First-principles data

| crystal | symmetry | method | result |
|---|---|---|---|
| KTlHgSnTe4 | I222 | r²SCAN+rVV10 | nearest-neighbour bond length d(Sn–Te) 2.78 angstrom; nearest-neighbour bond length d(Hg–Te) 2.89 angstrom; nearest-neighbour bond length d(Tl–Te) 3.56 angstrom; nearest-neighbour bond length d(K–Te) 3.59 angstrom |
| CaAs2O6 | P63/mcm, hexagonal | r2SCAN | nearest-neighbour bond length d(As–O) 1.83 angstrom; nearest-neighbour bond length d(Ca–O) 2.38 angstrom |
| CaLa2CBi | P4/mmm, tetragonal | r²SCAN+rVV10 | nearest-neighbour bond length d(Ca–C) 2.51 angstrom; nearest-neighbour bond length d(La–C) 2.60 angstrom; nearest-neighbour bond length d(La–Bi) 3.62 angstrom |
| K3PrBi2Se6 | C2/m, monoclinic | r²SCAN+rVV10 | nearest-neighbour bond length d(Bi–Se) 2.96 angstrom; nearest-neighbour bond length d(Pr–Se) 2.99 angstrom; nearest-neighbour bond length d(K–Se) 3.26 angstrom |